{"compound": "fluorinated α-Al2O3(0001), with 15.3 F per nm²", "system": "reaction Al* + 3 F* + Hhfac(g) → Al vacancy + AlF2(hfac)(g) + HF(g) at a top Al atom (originally bonded to 3 O and 3 F), 1.37 nm² cell", "method": "r2SCAN+rVV10", "remark": "this method missed its lab check on which materials etch", "overall reaction energy per atom removed [eV]": 3.91}
{"compound": "NiCl2 (bulk)", "space_group": "R-3m", "system": "etch reaction NiCl2(s) + SMe2(g) → NiCl2(SMe2)(g)", "method": "HSE06-D3(BJ)//r2SCAN+rVV10", "remark": "only r2SCAN+rVV10 has a lab check's verdict", "overall reaction energy per atom removed [eV]": 1.39}